Task: estimate the PBEsol on r2SCAN+rVV10 geometries result for perovskite BaZrO3 with 1 Bi for Ba and 1 K for Ba in 8 formula units (lowest arrangement found, stress-free, space group Pm, pseudocubic axes a ≤ b ≤ c) (remark: not checked against measurements).
Answer: a-axis Born effective charge averaged over the Bi atoms 4.75 e, site-averaged b-axis Born effective charge of bismuth 3.82 e, avg. Bi Born effective charge (BEC, cc component) 3.76 e, a-axis Born effective charge averaged over the Zr atoms 6.08 e, site-averaged b-axis Born effective charge of zirconium 5.92 e and avg. Zr Born effective charge (BEC, cc component) 5.96 e